With PBEsol+DMFT, we obtain for Mn3PtPdNi7 in Pmmm (at 1.5 GPa) a largest paramagnetic-state d-shell local moment at long times of 3.561 μB and an instantaneous d-shell moment (maximum over sites) of 3.720 μB. Calculations on Ag2Li2MoO4 in #12 with PBEsol+DMFT yield a largest paramagnetic-state d-shell local moment at long times of 0.114 μB, an instantaneous d-shell moment (maximum over sites) of 1.581 μB and a mass enhancement factor of 1.108. Calculations on manganese(II) sulfide in #186 with PBEsol+DMFT (remark: not the ground state) yield a largest paramagnetic-state d-shell local moment at long times of 4.804 μB and an instantaneous d-shell moment (maximum over sites) of 4.824 μB. With PBEsol+DMFT, we obtain for Mn3MoO6 in #148 a largest paramagnetic-state d-shell local moment at long times of 4.800 μB and an instantaneous d-shell moment (maximum over sites) of 4.821 μB. Calculations on TiAl3-type VPt3 (-3% uniaxial strain along [001]) with PBEsol+DMFT yield a largest paramagnetic-state d-shell local moment at long times of 0.626 μB, an instantaneous d-shell moment (maximum over sites) of 1.961 μB and a mass enhancement factor of 1.354. Calculations on Pt5PdCo6 in #71 (+0.8% biaxial strain in the (001) plane) with PBEsol+DMFT yield a largest paramagnetic-state d-shell local moment at long times of 1.382 μB, an instantaneous d-shell moment (maximum over sites) of 1.834 μB and a mass enhancement factor of 3.199. With PBEsol+DMFT, we obtain for Ti2VPtN in #123 (-1.5% biaxial strain in the (110) plane, other dimensions held) a largest paramagnetic-state d-shell local moment at long times of 0.589 μB, an instantaneous d-shell moment (maximum over sites) of 1.932 μB and a mass enhancement factor of 1.489. With PBEsol+DMFT, we obtain for Zr3PtNiAgAl3 in #174 a largest paramagnetic-state d-shell local moment at long times of 0.027 μB, an instantaneous d-shell moment (maximum over sites) of 1.004 μB and a mass enhancement factor of 1.015. Calculations on Ta6FeAlGa in #174 (+0.5% uniaxial strain along [0001]) with PBEsol+DMFT yield a largest paramagnetic-state d-shell local moment at long times of 0.143 μB, an instantaneous d-shell moment (maximum over sites) of 1.726 μB and a mass enhancement factor of 1.050. With PBEsol+DMFT, we obtain for Pb3V2O7 in I4/mmm a largest paramagnetic-state d-shell local moment at long times of 0.523 μB, an instantaneous d-shell moment (maximum over sites) of 1.589 μB and a mass enhancement factor of 1.774. Calculations on iron palladium in #166 with PBEsol+DMFT yield a largest paramagnetic-state d-shell local moment at long times of 2.662 μB and an instantaneous d-shell moment (maximum over sites) of 2.837 μB. With PBEsol+DMFT, we obtain for LaYMnRh2 in Pmmm a largest paramagnetic-state d-shell local moment at long times of 3.898 μB and an instantaneous d-shell moment (maximum over sites) of 4.002 μB. Calculations on Ag2FeGeSe4 in #31 with PBEsol+DMFT (remark: not the ground state) yield a largest paramagnetic-state d-shell local moment at long times of 3.798 μB and an instantaneous d-shell moment (maximum over sites) of 3.855 μB. Calculations on TiW in #123 with PBEsol+DMFT yield a largest paramagnetic-state d-shell local moment at long times of 0.177 μB, an instantaneous d-shell moment (maximum over sites) of 1.600 μB and a mass enhancement factor of 1.079. With PBEsol+DMFT, we obtain for Fe2GaC in #187 (-3% biaxial strain in the (10-10) plane, other dimensions held) a largest paramagnetic-state d-shell local moment at long times of 0.617 μB, an instantaneous d-shell moment (maximum over sites) of 1.786 μB and a mass enhancement factor of 1.865. Calculations on rutile ruthenium(IV) oxide (+2.25% shear strain between [100] and [001]) with PBEsol+DMFT yield a largest paramagnetic-state d-shell local moment at long times of 0.688 μB, an instantaneous d-shell moment (maximum over sites) of 1.673 μB and a mass enhancement factor of 1.699.